At the r2SCAN+rVV10 level, MgZrNi2Bi2 [Pmn21] shows a computed energy band gap of 0.08 eV.

According to HSE06, rhombohedral Na3PbSb3Te7 [R3, rhombohedral] has a computed energy band gap of 1.18 eV.

At the r2SCAN+rVV10 level, Cs3Na2SnAs3 [P-62m] shows a computed energy band gap of 0.96 eV.

According to r2SCAN, triclinic Ni7CuP16 [P-1, triclinic] has a computed energy band gap of 0.00 eV.

At the GW (G0W0@r2SCAN) level, InGa3Se4 [R3m] (start: r²SCAN) shows a computed energy band gap of 1.92 eV.

At the r2SCAN level, monoclinic SrMg2Ge2O7 [C2/c, monoclinic] (spin polarisation off) shows a computed energy band gap of 4.25 eV.

According to HSE06, hexagonal gallium monoxide [P63/mmc, hexagonal] has a computed energy band gap of 2.18 eV.

According to HSE06, monoclinic LiAgAs2Te4 [Cm, monoclinic] has a computed energy band gap of 0.08 eV.

At the r2SCAN+rVV10 level, tetragonal BaCdBi2 [I4/mmm, tetragonal] shows a computed energy band gap of 0.00 eV.

At the r2SCAN level, Mg5TlGa2 [I4/mcm] shows a computed energy band gap of 0.00 eV.

At the HSE06 level, monoclinic sodium tetratungstate [C2, monoclinic] shows a computed energy band gap of 3.19 eV. Experimentally, Na2W4O13 (P-1) has a band gap of 3.1 eV.

At the HSE06 level, hexagonal Rb3AgO [P63/mmc, hexagonal] shows a computed energy band gap of 1.92 eV.

At the r2SCAN level, monoclinic Cr2SnS4 [P2/m, monoclinic] shows a computed energy band gap of 0.00 eV.

According to HSE06, Sb2OF4 [Cm] has a computed energy band gap of 5.73 eV.

According to DD-RSH-CAM with spin-orbit coupling, orthorhombic zinc selenocyanate [P212121, orthorhombic] has a computed energy band gap of 6.41 eV.

At the HSE06 level, Ag2SnTeI2 [R3m] shows a computed energy band gap of 1.40 eV.

According to HSE06, tetragonal MnAgAs [P4/nmm, tetragonal] has a computed energy band gap of 0.89 eV.

At the HSE06+D3 level, Bi3Te4I [R3m] shows a computed energy band gap of 0.92 eV.

At the r2SCAN level, monoclinic CaPt5Si3 [C2, monoclinic] (spin polarisation off) shows a computed energy band gap of 0.00 eV.

According to optB86b-vdW, trigonal Ca2Ga2O2Se3 [P-3m1, trigonal] has a computed energy band gap of 0.00 eV.

According to HSE06, orthorhombic Ca4PdAs2 [Cmmm, orthorhombic] has a computed energy band gap of 0.00 eV.

At the r2SCAN+D4 level, DySI [Pmmn] (remark: 4f levels left out) shows a computed energy band gap of 3.03 eV.

At the r2SCAN+rVV10 level, hexagonal Rb2MgCdSb2 [P-6m2, hexagonal] shows a computed energy band gap of 0.62 eV.

According to HSE06, monoclinic vanadia [C2, monoclinic] has a computed energy band gap of 2.42 eV. Experimentally, V2O5 (orthorhombic, Pmmn) has an optical gap of 2.2 eV (single crystal, optical absorption edge).